Calculated properties

a-InGaZnO4 (cooling rate 270 K/ps), In atom (bonded to 6 O at 2.13 to 2.24 Å), defect-free, quenched sample 4 / DFT (r2SCAN) (remark: such values missed their lab check, which had only other elements; a learned potential made the glass) / ¹¹⁵In NQCC (C_Q): -149 MHz / electric field gradient asymmetry parameter: 0.41